DFT results

PET-OMat-S (machine-learned potential) gives Pr2Ag2ZnHgGa4 [C222] an arithmetic mean of the Voigt and Reuss shear moduli of 32.40 GPa, a Young's modulus (Voigt–Reuss–Hill average) of 84.53 GPa, a ν$_{VRH}$ of 0.304, a longitudinal wave speed c$_{L}$ in a polycrystal of 3.744 km/s, a S-wave velocity of the polycrystalline material of 1.985 km/s and a Debye temperature from elastic wave velocities of 239.2 K.
vdW-DF2 gives YAuS2 [P2/m] (remark: doubtful: it relaxed to a cell whose proportions differ from the given one's by over 8%) an enthalpy of formation of -1.4 eV/atom.
HISS predicts that Al$_{2}$Ru$_{3}$W [#123] has a bulk elastic modulus of 261 GPa.
r2SCAN+rVV10 predicts that BSiSbN4 [R3] has a hole effective mass (harmonic mean over directions) of 1.543 mₑ.
r2SCAN+rVV10 gives MnRu3Ga2 [P-3m1] (on the lattice of MnNi3Ga2) a calculated bandgap energy of 0.0 eV.
r2SCAN predicts that Zn$_{4}$CdTe$_{5}$ [#119] has an enthalpy of formation of -0.6 eV/atom.
HSE06 gives Pd$_{2}$Si [#166] an electronic density of states near the Fermi level (within about 0.2 eV) of 0.184 states/eV per atom.
PET-OMAD-S (machine-learned potential) predicts that NbTaMo$_{2}$C$_{4}$ [#47] has an enthalpy of formation of -0.3 eV/atom.
r2SCAN gives Bi$_{3}$Rb$_{3}$Te$_{2}$SSe$_{3}$ [#8] (remark: without LO-TO splitting) an ω$_{max}$(Γ) of 202 cm⁻¹.
HSE06 predicts that MgZnSe2 [I-42d] has a calculated E$_{g}$ (direct) of 2.969 eV and a hole effective mass (harmonic mean over directions) of 0.404 mₑ.
HSE06+D3(BJ) predicts that Bi$_{2}$BaO$_{4}$ [#12] (pressure: 6 GPa) has a calculated bandgap energy of 3.4 eV.
PBEsol predicts that Sr2CaO3 [P-3m1] (+0.5% biaxial strain in the (0001) plane) (remark: without LO-TO splitting) has an ω$_{max}$(Γ) of 462 cm⁻¹.
r2SCAN gives LiAgBiAsO6 [R3] a mean atomic volume of 13 Å³/atom.
vdW-DF-cx predicts that AlPdTiLi [#216] has a second-order elastic constant C$_{44}$ of 111.2 GPa, a ν$_{VRH}$ of 0.244, a longitudinal wave speed c$_{L}$ in a polycrystal of 6.385 km/s, a S-wave velocity of the polycrystalline material of 3.717 km/s and a Debye temperature from elastic wave velocities of 504.8 K.
DD-PBE0 predicts that CsSbF$_{6}$ [#225] has a calculated E$_{g}$ (direct) of 13.36 eV.
r2SCAN predicts that Sc2Cu3Zn [P-3m1] has a mean atomic volume of 15 Å³/atom.